[r2SCAN+rVV10] OH-terminated amorphous HfO2 (6.7 OH nm⁻²), reaction O-H* + Hf(NMe2)4 → O-Hf(NMe2)3* + HNMe2 (Hf(NMe2)4 = tetrakis(dimethylamido)hafnium) at a full inhibitor layer of methanesulfonic acid (bound by MeSO3H + OH* → CH3SO3* + H2O; 4.2 per nm²), less one molecule per cell,, A = 1.19 nm² per cell (remark: an unconfirmed saddle; one patch of a glass that a learned potential made; the reference layer relaxed to a lower form): qB(reacting O, TS) from Bader charge analysis = -1.34 e, qB(reacting H, TS) from Bader charge analysis = 0.41 e, qB(reacting Hf, TS) from Bader charge analysis = 2.51 e, qB(reacting N, TS) from Bader charge analysis = -1.13 e
[r2SCAN+rVV10] OH-terminated amorphous Al2O3 (7.2 OH nm⁻²), reaction O-H* + WF6 → O-WF5* + HF at a full inhibitor layer of acetic acid (bound by AcOH + OH* → C2H3O2* + H2O; 5.4 per nm²), A = 1.11 nm² per cell (remark: an unconfirmed saddle; one patch of a glass that a learned potential made; the reference layer relaxed to a lower form; the slab has a lower form): qB(reacting O, TS) from Bader charge analysis = -1.27 e, qB(reacting H, TS) from Bader charge analysis = 0.70 e, qB(reacting W, TS) from Bader charge analysis = 3.39 e, qB(reacting F, TS) from Bader charge analysis = -0.71 e
[r2SCAN+rVV10] OH-terminated amorphous TiO2 (4.1 OH nm⁻²), reaction [C4H11O3P]* + Ru(tmm)(CO)3 → [C4H11O3P]Ru(tmm)(CO)2* + CO (Ru(tmm)(CO)3 = tricarbonyl(trimethylenemethane)ruthenium) at a full inhibitor layer of butylphosphonic acid (bound by BuPO3H2 + OH* → PC4H10O3* + H2O; 3.4 per nm²), A = 1.46 nm² per cell (remark: an unconfirmed saddle; one patch of a glass that a learned potential made): qB(reacting O, TS) from Bader charge analysis = -1.46 e, qB(reacting Ru, TS) from Bader charge analysis = 0.87 e, qB(reacting C, TS) from Bader charge analysis = 1.16 e
[r2SCAN+rVV10] OH-terminated amorphous SiO2 (4.1 OH nm⁻²), reaction O-H* + Ru(EtCp)2 → O-Ru(EtCp)* + EtCpH (Ru(EtCp)2 = bis(ethylcyclopentadienyl)ruthenium) at a full inhibitor layer of (dimethylamino)trimethylsilane (bound by SiMe3(NMe2) + H* → SiC3H9* + C2H7N; 2.8 per nm²), A = 1.45 nm² per cell (remark: an unconfirmed saddle; one patch of a glass that a learned potential made; the slab has a lower form): qB(reacting O, TS) from Bader charge analysis = -1.44 e, qB(reacting H, TS) from Bader charge analysis = 0.40 e, qB(reacting Ru, TS) from Bader charge analysis = 0.78 e, qB(reacting C, TS) from Bader charge analysis = -0.19 e